DFT results

Ag2PbSe3 [Cmc21]
functional: MACE-MPA-0 (machine-learned potential)
elastic Debye temperature: 112.7 K

zirconium titanate (ZrTiO4) [Pmn21], (2+2) SL
functional: hybrid DFT (HSE06)
volume: 12.9 Å³ per atom

Al2Ru [Pnma]
functional: DFT-PBEsol
volume: 13.8 Å³ per atom

As2Ca2Eu2O [I4/mmm], (1+1) SL
functional: DFT-PBEsol
density: 5.727 g/cm³
mean distance to the nearest neighbour: 2.601 Å
lattice constant a: 4.509 Å
lattice constant c: 15.68 Å
mean distance from Eu to its nearest neighbour: 2.686 Å
mean distance from Ca to its nearest neighbour: 2.255 Å

PdPbSe [Pca21]
functional: DFT (r2SCAN)
formation energy: -0.43 eV per atom

C2Cr2GaSnV2 [P3m1], (1+1) SL
functional: PET-OMat-S (machine-learned potential)
formation energy: -0.25 eV per atom

Au2MnRhS4 [P2/c], 2 + 2 superlattice
functional: MACE-MPA-0 (machine-learned potential)
shear modulus (Hill average): 24.11 GPa
Young's modulus (Hill average): 63.99 GPa
Poisson's ratio (Hill average): 0.327
longitudinal speed of sound in a polycrystal: 3.525 km/s
transverse speed of sound in a polycrystal: 1.788 km/s
elastic Debye temperature: 224.7 K

Al3Ru2 [I4/mmm]
functional: DFT-PBEsol
density of states within about 0.4 eV of the Fermi level: 0.344 states/eV per atom